According to transition-state theory on ωB97M-V//r2SCAN+rVV10, HfCl4 adsorbed on a full inhibitor layer of butanethiol (bound by BuSH + OH* → C4H9S* + H2O; 3.8 per nm²), less one molecule per cell, on monoclinic HfO$_{2}$($\bar{1}$11) hydroxylated to 2.3 OH/nm² at terminal sites and 2.3 OH/nm² at bridging sites (slab cell with a surface area of 1.31 nm²) (remark: not checked against measurements; with estimated vibrations) has an Arrhenius parameter E$_{a}$ of molecular desorption at 250 °C of 2.13 eV, a log10 k$_{des}$ (k$_{des}$ in s⁻¹) for desorption of the intact molecule at 150 °C of -7.0, a log10 k$_{des}$ (k$_{des}$ in s⁻¹) for desorption of the intact molecule at 250 °C of -2.1 and a log10 k$_{des}$ (k$_{des}$ in s⁻¹) for desorption of the intact molecule at 350 °C of 1.2.

At the rev-vdW-DF2//r2SCAN+rVV10 level, the reaction [C4H9O3P]H* + MoCl5 → [C4H9O3P]MoCl4* + HCl at a full inhibitor layer of butylphosphonic acid (bound by BuPO3H2 → PC4H10O3* + ½ H2; 5.2 per nm²), less one molecule per cell, on bare cubic TaN(100), distorted (1.54 nm² cell) (remark: not checked against measurements; a structure isn't fully relaxed; from a constrained structure, not a true saddle; its electronic state is in doubt; the ideal slab's distortion is peculiar to this cell; the reference layer relaxed to a lower form; the true top may be higher) shows a saddle-point energy relative to the isolated reactants of 0.72 eV.

According to transition-state theory on rev-vdW-DF2//r2SCAN+rVV10, MoO2Cl2 adsorbed on a full inhibitor layer of hexafluoroacetylacetone (enol) (bound by Hhfac → C5HO2F6* + ½ H2; 2.8 per nm²), less one molecule per cell, on clean TiN(100) (A = 1.78 nm², P = 10 Pa) (remark: not checked against measurements; its electronic state is in doubt; with estimated vibrations) has a log10 of the equilibrium fractional coverage by the intact molecule at 400 °C, ignoring reactions of 0.0.

At the transition-state theory on HSE06-D3(BJ)//r2SCAN+rVV10 level, the reaction [C4H9S]* + Ru(tmm)(CO)3 → [C4H9S]Ru(tmm)(CO)2* + CO (Ru(tmm)(CO)3 = tricarbonyl(trimethylenemethane)ruthenium) at a full inhibitor layer of butanethiol (bound by BuSH + NH2* → C4H9S* + NH3; 3.4 per nm²), less one molecule per cell, on 2×1 reconstruction of Si(100) with one NH$_{2}$ and one H coadsorbed on each dimer and NH$_{2}$ at the same end of every dimer in a row (A = 1.18 nm², P = 10 Pa) (remark: not checked against measurements; an unconfirmed saddle; with estimated vibrations) shows an Arrhenius activation energy for reaction from the adsorbed state (250 °C) of 1.89 eV, a log10[k(250 °C)/s⁻¹] for the adsorbed precursor state reacting of -4.5, a log10 of the back-reaction rate constant in s⁻¹ at 250 °C of 8.1 and a log10 of the reaction probability per impingement at T = 250 °C of -17.4.

According to transition-state theory on HSE06-D3(BJ)//r2SCAN+rVV10, MoCl5 adsorbed on a full inhibitor layer of phenol (bound by phenol + OH* → C6H5O* + H2O; 4.1 per nm²) on a-SiO$_{2}$ (4.1 OH/nm²) (slab cell with a surface area of 1.45 nm²) (remark: not checked against measurements; one patch of a glass that a learned potential made; the slab has a lower form; with estimated vibrations) has an Arrhenius parameter E$_{a}$ of molecular desorption at 400 °C of 0.64 eV, a log10 k$_{des}$ (k$_{des}$ in s⁻¹) for desorption of the intact molecule at 250 °C of 10.4, a log10 k$_{des}$ (k$_{des}$ in s⁻¹) for desorption of the intact molecule at 400 °C of 11.8 and a log10 k$_{des}$ (k$_{des}$ in s⁻¹) for desorption of the intact molecule at 550 °C of 12.6.

According to transition-state theory on HSE06-D3(BJ)//r2SCAN+rVV10, the reaction O-H* + Ru(tmm)(CO)3 → O-Ru(CO)3(tmm·H)* (Ru(tmm)(CO)3 = tricarbonyl(trimethylenemethane)ruthenium) at a full inhibitor layer of 3-hexyne (bound by hexyne + H* → C6H11*; 2.8 per nm²), less one molecule per cell, on native oxide of Co metal (wurtzite CoO(0001) model, 5.7 bridging OH groups per nm²) (A = 1.40 nm², P = 10 Pa) (remark: not checked against measurements; the product can fall back, so it assumes a further step that takes 1 s; with estimated vibrations) has a log10 of net reaction events per site per second at 150 °C, disregarding competing reactions of -19.2, a log10 of net reaction events per site per second at 250 °C, disregarding competing reactions of -18.2 and a log10 of net reaction events per site per second at 350 °C, disregarding competing reactions of -17.5.

At the transition-state theory on HSE06-D3(BJ)//r2SCAN+rVV10 level, the reaction O-H* + MoCl5 → O-MoCl4* + HCl at a full inhibitor layer of acetic acid (bound by AcOH + OH* → C2H3O2* + H2O; 4.1 per nm²), less one molecule per cell, on amorphous MoO$_{3}$ with 4.1 OH/nm² (model of the native oxide on Mo) (A = 1.46 nm², P = 10 Pa) (remark: not checked against measurements; a structure isn't fully relaxed; from a constrained structure, not a true saddle; one patch of a glass that a learned potential made; the products lie above the transition state; the reference layer relaxed to a lower form; with estimated vibrations) shows a log10 of net reaction events per site per second at 250 °C, disregarding competing reactions of 3.6, a log10 of net reaction events per site per second at 400 °C, disregarding competing reactions of 2.9 and a log10 of net reaction events per site per second at 550 °C, disregarding competing reactions of 2.3.

At the transition-state theory on rev-vdW-DF2//r2SCAN+rVV10 level, the reaction Si3H8 → SiH(SiH3)2* + H* (with one of the surface's OH pulled off it and onto the Si in the product's settled form, so that the unit has no bond to the surface) on a-Al$_{2}$O$_{3}$ (7.2 OH/nm²) (A = 1.11 nm², P = 10 Pa) (remark: this method missed its lab check on sticking probabilities; a higher saddle may lie on the way; includes a surface proton's move; one patch of a glass that a learned potential made; the slab has a lower form; with estimated vibrations) shows a log10[k(250 °C)/s⁻¹] for the adsorbed precursor state reacting of -2.3.

At the transition-state theory on optB88-vdW//r2SCAN+rVV10 level, the reaction Ru(C5H5)* + H2 → RuH* + CpH on amorphous TiO$_{2}$, 4.1 OH per nm², after the RuCp2 reaction O-H* + RuCp2 → O-Ru(C$_{5}$H$_{5}$)* + CpH (A = 1.46 nm², P = 10 Pa) (remark: not checked against measurements; a higher saddle may lie on the way; includes a rearrangement of the surface; one patch of a glass that a learned potential made; the adsorbed and transition states count from slightly different forms of the surface; the reference surface relaxed to a lower form; with estimated vibrations) shows a log10[k(250 °C)/s⁻¹] for the adsorbed precursor state reacting of 0.6.

According to HSE06-D3(BJ)//r2SCAN+rVV10, the reaction Ru(EtCp)2 → Ru(EtCp)* + EtCp* (Ru(EtCp)2 = bis(ethylcyclopentadienyl)ruthenium) on hydroxylated (0001) face of hexagonal La$_{2}$O$_{3}$ at an areal OH density of 10.0 nm⁻² (slab cell with a surface area of 1.20 nm²) (remark: not checked against measurements; the slab has a lower form; the surface has many forms, and lower ones may exist) has an annealed-surface reaction energy, separated reactants to adsorbed products of 1.06 eV.

At the rev-vdW-DF2//r2SCAN+rVV10 level, the reaction [C4H9S]* + Ru(EtCp)2 → EtCp* + [C4H9S]Ru(EtCp) (Ru(EtCp)2 = bis(ethylcyclopentadienyl)ruthenium) at a full inhibitor layer of butanethiol (bound by BuSH → C4H9S* + ½ H2; 5.3 per nm²) on W(110), with half a layer of O in threefold hollows (2×1) (1.70 nm² cell) (remark: not checked against measurements; an inhibitor lifts off the surface, over an unknown barrier; from a constrained structure, not a true saddle) shows a saddle-point energy relative to the isolated reactants of 6.03 eV and an activation barrier from the adsorbed state of 6.57 eV.

According to transition-state theory on optB88-vdW//r2SCAN+rVV10, the reaction Ru(tmm)(CO)3 → Ru(tmm)(CO)2* + CO* (Ru(tmm)(CO)3 = tricarbonyl(trimethylenemethane)ruthenium) at a full inhibitor layer of 1,2-ethanedithiol (bound by ethanedithiol → C2H5S2* + ½ H2; 3.2 per nm²), less one molecule per cell, on clean (0001) surface of ruthenium (A = 1.57 nm², P = 10 Pa) (remark: not checked against measurements; an unconfirmed saddle; other bonds change too; the product can fall back, so it assumes a further step that takes 1 s; with estimated vibrations) has a log10 of net reaction events per site per second at 150 °C, disregarding competing reactions of -4.7, a log10 of net reaction events per site per second at 250 °C, disregarding competing reactions of -3.8 and a log10 of net reaction events per site per second at 350 °C, disregarding competing reactions of -3.2.

At the transition-state theory on rev-vdW-DF2//r2SCAN+rVV10 level, the reaction MoCl5 → MoCl5* (in which the surface's O-H bond parts) on GaN(0001), with OH on three in four of the top Ga atoms and H2O on the rest (1.05 nm² cell, gas at 10 Pa) (remark: this method missed its lab check on sticking probabilities; a lower, reacted state exists; from a constrained structure, not a true saddle; includes a surface proton's move; the polar slab has an unscreened field; the product can fall back, so it assumes a further step that takes 1 s; the slab has a lower form; with estimated vibrations) shows a log10 of net reaction events per site per second at 150 °C, disregarding competing reactions of -5.0, a log10 of net reaction events per site per second at 250 °C, disregarding competing reactions of -4.3, a log10 of net reaction events per site per second at 350 °C, disregarding competing reactions of -5.9 and a log10 of net reaction events per site per second at 450 °C, disregarding competing reactions of -7.3.

According to transition-state theory on rev-vdW-DF2//r2SCAN+rVV10, triisobutylaluminium adsorbed on a full inhibitor layer of aniline (bound by aniline → C6H6N* + ½ H2; 5.4 per nm²), less one molecule per cell, on clean (111) surface of copper (A = 1.48 nm², P = 10 Pa) (remark: not checked against measurements; with estimated vibrations) has a log10 of the equilibrium fractional coverage by the intact molecule at 250 °C, ignoring reactions of -10.3.

At the transition-state theory on r2SCAN+rVV10 level, H2 adsorbed on a full inhibitor layer of aniline (bound by aniline + OH* → C6H6N* + H2O; 3.8 per nm²) on model ruthenium native oxide, disordered RuO$_{2}$ on Ru(0001), OH density 3.8 per nm² (A = 1.57 nm², P = 10 Pa) (remark: this method missed its lab check on layers' densities and losses; one patch of a glass that a learned potential made) shows a log10 of the equilibrium fractional coverage by the intact molecule at 250 °C, ignoring reactions of -8.6.

At the HSE06-D3(BJ)//r2SCAN+rVV10 level, the reaction Ru(EtCp)2 → C14H17Ru* + H* (by C-H scission, and then H2O leaves to the gas; Ru(EtCp)2 = bis(ethylcyclopentadienyl)ruthenium) at a full inhibitor layer of 3-hexyne (bound by hexyne + H* → C6H11*; 2.8 per nm²) on Cu2O(100) with 5.6 bridging OH per nm² (a model of copper's native oxide) (1.43 nm² cell) (remark: not checked against measurements) shows a final-state energy with products adsorbed, relative to reactants at infinite separation of 1.42 eV and a reaction energy to the fully separated products, referenced to the separated reactants of 1.16 eV.

At the transition-state theory on rev-vdW-DF2//r2SCAN+rVV10 level, the reaction Hf(NMe2)4 → Hf(NMe2)3* + NMe2* (Hf(NMe2)4 = tetrakis(dimethylamido)hafnium) at a full inhibitor layer of pyridine (bound by pyridine → C5H4N* + ½ H2; 4.2 per nm²) on clean (111) surface of platinum (A = 1.67 nm², P = 10 Pa) (remark: not checked against measurements; from a constrained structure, not a true saddle; the final products' energy is unknown; with estimated vibrations) shows a log10 of net reaction events per site per second at 150 °C, disregarding competing reactions of -42.4, a log10 of net reaction events per site per second at 250 °C, disregarding competing reactions of -35.7 and a log10 of net reaction events per site per second at 350 °C, disregarding competing reactions of -31.2.

At the transition-state theory on optB88-vdW//r2SCAN+rVV10 level, the reaction O-[C3H9Si]* + Hf(NMe2)4 → O-Hf(NMe2)3* + [C3H9Si]NMe2 (Hf(NMe2)4 = tetrakis(dimethylamido)hafnium) at a full inhibitor layer of (dimethylamino)trimethylsilane (bound by SiMe3(NMe2) → SiC3H9* + C2H6N*; 1.1 per nm²) on Mo(110) with a (2×1) overlayer of 0.5 ML O in threefold hollow sites (A = 1.82 nm², P = 10 Pa) (remark: not checked against measurements; from a constrained structure, not a true saddle; other bonds change too; the top is only an upper limit; the top may be a constrained point on the way into the layer; with estimated vibrations) shows a log10 of net reaction events per site per second at 150 °C, disregarding competing reactions of -22.7, a log10 of net reaction events per site per second at 250 °C, disregarding competing reactions of -19.8 and a log10 of net reaction events per site per second at 350 °C, disregarding competing reactions of -17.8.

At the HSE06-D3(BJ)//r2SCAN+rVV10 level, the reaction O-H* + Ru(EtCp)2 → O-Ru(EtCp)* + EtCpH (Ru(EtCp)2 = bis(ethylcyclopentadienyl)ruthenium) on Si$_{0.5}$Ge$_{0.5}$(100) with OH on the Si end and H on the Ge end of each dimer, placed on alternate sides of the row (slab cell with a surface area of 1.22 nm²) (remark: r2SCAN+rVV10 missed its lab check on barriers; one random arrangement of the alloy) shows an activation barrier from the adsorbed state of 2.27 eV and a saddle-point energy relative to the isolated reactants of 1.19 eV.

According to transition-state theory on optB88-vdW//r2SCAN+rVV10, MoO2Cl2 adsorbed on a full inhibitor layer of aniline (bound by aniline → C6H6N* + ½ H2; 3.0 per nm²) on bare Rh(111) (0.99 nm² cell) (remark: not checked against measurements; its electronic state is in doubt; r2SCAN+rVV10's magnetism here may be an artefact; with estimated vibrations) has an Arrhenius parameter E$_{a}$ of molecular desorption at 400 °C of 0.94 eV, a log10 k$_{des}$ (k$_{des}$ in s⁻¹) for desorption of the intact molecule at 250 °C of 7.9, a log10 k$_{des}$ (k$_{des}$ in s⁻¹) for desorption of the intact molecule at 400 °C of 10.0 and a log10 k$_{des}$ (k$_{des}$ in s⁻¹) for desorption of the intact molecule at 550 °C of 11.3.